WC predicts that Sr4In2Ge2BiAs (Pm) (remark: doubtful: it includes the strain energy of another functional's geometry) has a formation energy of -0.72 eV/atom.
DD-RSH-CAM predicts that WYN3 (R3c) has a theoretical band gap of 2.32 eV.
LDA predicts that CI3F3Ge (C2/m) has an electron effective mass of 1.14 m_e.
r2SCAN gives InZrMg (P4/nmm) a density of states within about 0.2 eV of the Fermi level of 0.617 states/eV per atom.
PBEsol+SOC gives Al7Ni2Co3Pt2 (P2/m) a magnetic moment of 0.12 μB/atom.
LDA gives C20H17N3O3 (P1) (under 0.5 GPa) (remark: doubtful) an electron effective mass of 4.19 m_e.
revTPSS predicts that CdRhSr2N (P4/mmm) (uniaxial [001] strain of -2%) has a density of states within about 0.2 eV of the Fermi level of 0.407 states/eV per atom.
Stillinger-Weber (force field) gives an ultrathin sheet of WS2 (tungsten disulphide) (biaxial in-plane strain ε = -1%) a lowest optical phonon at the zone centre (negative if imaginary) of 277.4 cm⁻¹.
PBEsol+DMFT predicts that C6H18Cr2N12 (R-3) (under 2 GPa) has a largest lasting moment of a d shell in the paramagnet of 3.099 μB and a largest instantaneous moment of a d shell of 3.260 μB.
MACE-MPA-0 (machine-learned potential) predicts that chalcopyrite-type zinc tin antimonide (biaxial ε_∥ = -2%, (110) plane) has an energy relative to the unstrained cell of 6.242 meV/atom and a mean in-plane stress, positive in tension of -1.557 GPa.
HSE06 gives Y2NiPdAs2 (Pmc21) (+1.6% uniaxial strain along [010], other dimensions held) a density of states within about 0.4 eV of the Fermi level of 0.245 states/eV per atom.
LDA predicts that ZnSr2H6 (P-3m1) has a hole mass (harmonic mean over directions) of 0.342 m_e.
LAK gives Mo4TaTi (F-43m) a density of states within about 0.2 eV of the Fermi level of 0.569 states/eV per atom.
r2SCAN predicts that Pd2Co5Fe3 (P3m1) has a density of states within about 0.2 eV of the Fermi level of 0.870 states/eV per atom, a spin polarisation near the Fermi level of -69.61 % and a largest spin moment on one atom of 2.956 μB.
HSE06+D3 gives C2H6Zn (P21/c) (under 6 GPa) a longest distance from Zn to its first shell of neighbours of 1.925 Å and a change in volume of -27.18 %.
SevenNet-l3i5 (machine-learned potential) gives Al3Cu3Ir (R3m) a shear modulus (Hill average) of 57.34 GPa, a Young's modulus (Hill average) of 152.8 GPa, an elastic constant C11 of 236.5 GPa, an elastic constant C12 of 110.4 GPa, an elastic constant C13 of 104.1 GPa and an elastic constant C33 of 252.6 GPa.